Simulation summary

With PBE, we obtain for ordered Cs0.5Na0.5Cl (R-3m) (+3% biaxial strain in the (0001) plane, other dimensions held) (remark: without LO-TO splitting) a top zone-centre optical mode of 142 1/cm.
Calculations on LaSb2As3 (P-6m2) with PET-OMAD-S (machine-learned potential) (remark: without LO-TO splitting) yield a top zone-centre optical mode of 178 1/cm.
Calculations on ordered Sn0.5Ge0.5O2 (F-43m) with MACE-MPA-0 (machine-learned potential) (remark: without LO-TO splitting) yield a top zone-centre optical mode of 920 1/cm.
With PBEsol, we obtain for ordered InP0.5As0.5 (P-4m2) (remark: without LO-TO splitting) a top zone-centre optical mode of 298 1/cm.